First-principles data

formula, symmetry, method, result
Ba₂CaMnN₄, Pbca, HSE06, maximum absolute site-projected moment within Mn spheres 0.91 Bohr magnetons
C₁₃H₇Cl₃O₃, P1̄, r2SCAN+rVV10, number of electrons in occupied 2p states per C atom 2.6; DOS-weighted average of E − E_VBM over occupied C 2p states -5.39 eV; number of electrons in occupied 1s states per H atom 0.7; DOS-weighted average of E − E_VBM over occupied H 1s states -5.98 eV; number of electrons in occupied 2p states per O atom 4.4; DOS-weighted average of E − E_VBM over occupied O 2p states -4.70 eV